Calculated properties

At the DFT-r2SCAN level, NaScAs2O7 (C2) shows a hole eff. mass (b direction) of 3.2 m₀, a hole mass along an axis tilted 10° from [10−1] of 4.5 m₀ and an effective mass of holes at 21° to the ab-plane normal of 6.2 m₀.